With r²SCAN+rVV10, we obtain for VOF3 [Pna21] an in-plane me* of 23 m_e, a conduction-band density-of-states effective mass of 29 m_e, a NC (300 K) of 3.9e+21 per cm³, an energy offset of the second conduction band from the first of 0.00 eV, a mh* of 20 m_e and an effective hole mass in the layer plane of 14 m_e.